Calculated properties

clean Cu(100) surface, surface Cu atom (bonded to 8 Cu, and to Xe of the adsorbate; level with the adsorbate-free surface's top heavy atom) beside reacted XeF2 (split into Xe (on Cu) and 2 × F (on Cu)), coverage 0.99 per nm² / PBEsol ΔSCF on r²SCAN+rVV10 geometries (remark: its lab check passed, but had no case like this; other products may be lower) / Cu 2p3/2 binding energy (referenced to the Fermi level, calibrated to one measured line): 932.49 eV / Cu 2p3/2 relative binding energy (substrate line set to zero): -0.32 eV